Within PBE0, a strontium dopant on a hafnium site complexed with a magnesium dopant on a hafnium site (Sr_Hf–Mg_Hf) in monoclinic HfO2 (P21/c) (remark: Mg_Hf–Sr_Hf(-4) may not be converged) is found to have a binding energy (positive if they attract) (Mg_Hf(-2) + Sr_Hf(-2) → Mg_Hf–Sr_Hf(-4)) of -0.63 eV.